{"compound": "the gas-phase reaction Zn(C2H5)(dmap) → Zn(C2H5) + dmap", "system": "dmap: 1-dimethylamino-2-propoxide", "method": "ωB97M(2)//PBE0-D3(BJ)", "remark": "not checked against measurements", "molar enthalpy of reaction at 298 K [kJ/mol]": 422.4}